Computed values

Ga2AlP2As (space group P3m1), (11-20) surface, 5.9 Å film / HSE06@PBE / calculated minimum vertical band gap: 1.173 eV